DFT results

Crystal, Space group, Method, "Near-Fermi-level density of states (DOS, window half-width ≈ 0.4 eV) [states/eV per atom]", Spin polarization around the Fermi energy [%], Maximum zone-centre vibrational frequency of the computational cell [cm-1], Highest spin magnetic moment among all atomic sites [μB], Mixing energy relative to MnSn2 and RuSn2 in the I4/mcm structure [meV per atom]
tetragonal Sn4RuMn, "I422, no. 97", r²SCAN, 0.458, -19.73, 220.2, 3.553, -46.20